First-principles data

Zr3BeB5 (space group P-62m), (30-32) face
functional: r2SCAN meta-GGA
surface energy γ: 3.1 J/m^2

HgCd2 (space group P63/mmc), (21-30) face
functional: r2SCAN+rVV10
surface energy γ: 0.7 J/m^2

CsBr2Cl5 (space group P-1), (001) face
functional: r2SCAN+rVV10
surface energy γ: 0.1 J/m^2

CrNbO4 (chromium niobate) (space group P2/c), (11-1) face
functional: r2SCAN meta-GGA
surface energy γ: 0.8 J/m^2

Tc5Si3 (space group I4/mcm), (001) face
functional: r2SCAN meta-GGA
surface energy γ: 2.3 J/m^2

Hf2CoRhSb2 (space group I-42d), (001) face, no spin
functional: r2SCAN meta-GGA
remark: may be polar
surface energy γ: 1.9 J/m^2

LiHf2S4 (space group Fd-3m), (100) face
functional: r2SCAN+rVV10
surface energy γ: 0.7 J/m^2

Zr4S5 (space group C2/m), (31-2) face
functional: r2SCAN meta-GGA
surface energy γ: 0.6 J/m^2

FeCo2Si6 (space group Cmcm), (010) face, no spin
functional: r2SCAN meta-GGA
surface energy γ: 1.9 J/m^2

tetragonal copper(I) sulfide, (104) face
functional: r2SCAN meta-GGA
surface energy γ: 0.5 J/m^2

GaWN3 (space group Cc), (021) face
functional: r2SCAN meta-GGA
remark: may be polar
surface energy γ: 1.3 J/m^2

NaLiMg2Al(PO4)3 (space group Iba2), (110) face
functional: r2SCAN meta-GGA
surface energy γ: 1.1 J/m^2

Si5C6 (space group R-3c), (12-32) surface
functional: r2SCAN meta-GGA
surface energy γ: 2.6 J/m^2

CuGaSi2As4 (space group I-4), (103) face
functional: r2SCAN meta-GGA
surface energy γ: 0.9 J/m^2

pseudowollastonite (CaSiO3) (space group C2/c), (112) surface
functional: r2SCAN meta-GGA
surface energy γ: 0.9 J/m^2

Ba2Hg(BO3)2 (space group Aea2), (001) surface
functional: r2SCAN meta-GGA
remark: may be polar
surface energy γ: 0.5 J/m^2

Ti3Ru3SiP2 (space group P-62m), (11-21) face
functional: r2SCAN+rVV10
surface energy γ: 2.1 J/m^2

LiGaGe2N4 (space group I-42m), (110) face
functional: r2SCAN meta-GGA
surface energy γ: 2.2 J/m^2

Sc2PdGa8 (space group P4/mmm), (113) surface
functional: r2SCAN meta-GGA
surface energy γ: 0.9 J/m^2

Be2GeSiN4 (space group I-4), (102) face
functional: r2SCAN meta-GGA
remark: may be polar
surface energy γ: 2.7 J/m^2

AlS (aluminum monosulfide) (space group R3m), (0001) face
functional: r2SCAN+rVV10
surface energy γ: 0.1 J/m^2

Ti2Sn3O10 (space group Cmm2), (010) face
functional: r2SCAN meta-GGA
surface energy γ: 0.9 J/m^2

AlSb (aluminum antimonide) (space group Cm), (100) face
functional: r2SCAN+rVV10
remark: may be polar
surface energy γ: 0.6 J/m^2

BiAlSe2 (space group R-3m), (01-18) surface
functional: r2SCAN+rVV10
surface energy γ: 0.5 J/m^2